Compound & System & Method & Remark & Result \\
\hline
P4$_2$/nmc HfO$_2$(101)/R-3 Ba$_2$BiSbO$_6$(0001) & - & r2SCAN+rVV10 & - & ideal work of separation 0.88 J m-2; closest atomic contact across the interface 1.96 Å; interface dipole barrier 1.14 eV \\
Cmcm CsCuO(100)/F-43m SiC(100) & - & r2SCAN+rVV10 with HSE06 band edges & - & VBO (CsCuO relative to SiC) -0.27 eV; CBO (CsCuO relative to SiC) -0.30 eV \\
BaZr$_{0.25}$Sn$_{0.75}$O$_3$/PbZrO$_3$, coherently strained to (001)-oriented Ba$_{0.5}$Sr$_{0.5}$HfO$_3$ & - & a dielectric-dependent hybrid + spin-orbit coupling & this method failed a lab check: barrier for electrons & CBO (PbZrO$_3$ relative to BaZr$_{0.25}$Sn$_{0.75}$O$_3$) 0.040 eV \\
HfS2 on SbI3 & - & r2SCAN+rVV10 with HSE06 band edges & this method failed a lab check: barrier for holes & VBO (SbI$_3$ relative to HfS$_2$) 0.414 eV \\
P-3m1 TiSe$_2$(0001)/P3$_1$21 GaPO$_4$(0001) & - & r2SCAN+rVV10 & - & closest atomic contact across the interface 2.51 Å; interface dipole barrier -1.22 eV \\
Im-3m Nb(110)/F-43m AlP(110) & - & r2SCAN+rVV10 & - & closest atomic contact across the interface 2.43 Å; interface dipole barrier 0.19 eV \\
S in place of Si at the interface of NiSi(001) on Si(001) & 1.12×10¹⁴ per cm² & HSE & a nearly equal site gives another shift; the contact is strongly strained; the reference site may not be converged; an idealized interface; the same calculation in r2SCAN failed its lab check & E$_{seg}$ (from bulk Si) -2.32 eV; energy of segregation to the interface from within NiSi -1.82 eV; site energy inside NiSi with respect to that inside Si -0.50 eV \\
I4/mmm In(101)/Fd-3m ZnGa$_2$O$_4$(111) & - & r2SCAN+rVV10 & this method failed a lab check: work of separation & ideal work of separation 2.08 J m-2 \\